First-principles data

According to r2SCAN+U+rVV10, CrCsH₂F₆ in C2/c has an energy above hull of 41 meV/atom and a density of 3.65 g/cm³. At the r2SCAN+rVV10 level, HgLaRbSe₃ in Cmcm shows an energy above hull of 0.0 meV/atom, a cohesive energy of 3.80 eV/atom, a density of 5.85 g/cm³ and a formation energy with spin-orbit coupling of -1.493 eV/atom. According to r²SCAN, SnInPd₄Y₂ in P3̄m1 has a width of hyperbolic range of 0.00 eV and a mean interband ε2 from 800 to 2500 nm of 24. At the r²SCAN level, CuAg2Zn6 in C2/c shows a field gradient Vzz (Cu) of -2.34 ×10²¹ V/m², a field gradient's asymmetry (Cu) of 0.75, a quadrupole coupling size (Cu) of 12.5 MHz, a highest NQR line (Cu) of 6.79 MHz, a field gradient Vzz (Ag) of 2.40 ×10²¹ V/m² and a field gradient's asymmetry (Ag) of 0.53.